{"formula": "WMoO₆", "sg": "P2₁, #4", "case": "+1.5% uniaxial strain along [100]", "xc": "r²SCAN", "remark": "doubtful: the cells may differ in a second way, such as a distortion that only some of them made, so their differences needn't come from the stated change", "lattice constant b [Å]": 7.552, "lattice constant c [Å]": 7.337, "mean transverse strain [%]": -0.537}
{"formula": "CaBSiN", "sg": "P4/nmm, #129", "xc": "PET-OMAD-S (machine-learned potential)", "formation energy [eV per atom]": -0.67}